Computed values

## CuHg₂BS₄ (I4̄, tetragonal)
r2SCAN meta-GGA results
volume: 19.3 Å³ per atom

## Be2HF3 (C2)
r2SCAN meta-GGA results
electron effective mass: 2.39 electron masses

## ScZnPO (R3̄m, rhombohedral)
r2SCAN meta-GGA results
remark: doubtful
mean electronic relative permittivity: 9.357
long-wavelength refractive index (mean over directions): 3.059

## Pb2GeTe2F2 (P-4m2)
rSCAN results
remark: doubtful: the gap is so narrow that the bands may be crossed or inverted
calculated smallest direct gap: 0.644 eV

## Ca₂In₂S₅ (calcium indium sulfide) (P3̄m1, trigonal)
DFT-LDA results
electron effective mass: 0.17 electron masses

## LiCo₂GaO₄ (lithium cobalt gallium oxide) (I4̄2m, tetragonal)
DFT (PBEsol) results
remark: not the ground state
elastic constant C44: 58.98 GPa
largest spin moment on one atom: 2.397 μB
Poisson's ratio (Hill average): 0.371

## ZnCdAl2I8 (P1)
optB88-vdW results
electron effective mass: 0.55 electron masses

## BaPdH₂ (barium palladium hydride) (R3̄m, rhombohedral)
DFT (PBEsol) results
elastic constant C13: 22.97 GPa
elastic constant C33: 28.66 GPa
elastic constant C44: 3.16 GPa
Poisson's ratio (Hill average): 0.388
longitudinal speed of sound in a polycrystal: 2.756 km/s
transverse speed of sound in a polycrystal: 1.179 km/s

## ZnCdAlGa₃O₈ (P1̄, triclinic)
DFT (PBEsol) results
highest zone-centre vibration of the computed cell: 684.3 cm⁻¹
energy of mixing from ZnCdGa4O8 and ZnCdAl4O8 in the C2/m structure: -7.711 meV/atom

## GeP₂ (Pa3̄, cubic)
r2SCAN meta-GGA results
volume: 17.7 Å³ per atom

## Ca₅NbO₆ (calcium niobium oxide) (C2/m, monoclinic), +2.4% [100] uniaxial strain, lateral dimensions fixed
PET-OMat-S (machine-learned potential) results
remark: without LO-TO splitting
highest zone-center phonon: 421 cm⁻¹

## Ba₂LaNbO₆ (barium lanthanum niobium oxide) (C2/m, monoclinic), uniaxial strain ∥ [100]: -2%
LC-ωPBE results
calculated smallest direct gap: 10.21 eV
energy relative to the unstrained cell: 3.469 meV/atom
uniaxial stress, positive in tension: -3.494 GPa

## Na₂PtS₂ (sodium platinum sulfide) (Cmc2₁, orthorhombic)
PET-OMat-S (machine-learned potential) results
volume: 20.6 Å³ per atom

## low cristobalite (SiO₂), uniaxial strain ∥ [001]: +2%
r2SCAN meta-GGA results
energy relative to the unstrained cell: 0.785 meV/atom
uniaxial stress, positive in tension: 0.878 GPa

## Nb₂AlC (niobium aluminum carbide) (R3̄m, rhombohedral), biaxial ε_∥ = -1.5%, (0001) plane
PET-MAD-S 1.6 (machine-learned potential) results
lowest optical phonon at the zone centre (negative if imaginary): 175.9 cm⁻¹

## MAX-phase Zr₂InN, uniaxial strain ∥ [0001]: +0.75%
PET-OMat-S (machine-learned potential) results
lowest optical phonon at the zone centre (negative if imaginary): 60.19 cm⁻¹